Calculated properties

beta-Ga$_2$O$_3$ (C2/m), Ga$_\text{i}$–Zn$_\text{Ga}$, q = +2, 4-fold coordinated Ga site, host Ga–O bond lengths 1.84–1.87 Å by DFT (r2SCAN) (remark: such values missed their lab check, which had only other elements) => initial-state Ga 2p core-level binding energy shift relative to the pristine crystal for an atom 1.3 Å from the defect center 1.27 eV, initial-state Ga 2p core-level binding energy shift relative to the pristine crystal for an atom 3.0 Å from the defect center 0.55 eV, initial-state Ga 2p core-level binding energy shift relative to the pristine crystal for an atom 3.6 Å from the defect center 1.10 eV, initial-state ΔE$_B$(Ga 2p) w.r.t. perfect crystal (avg. of 2 atoms at r = 3.7 Å from defect center, lower-valued of 2 site types at this r) 0.70 eV, initial-state ΔE$_B$(Ga 2p) w.r.t. perfect crystal (one atom at r = 3.7 Å from defect center, higher-valued of 2 site types at this r) 1.13 eV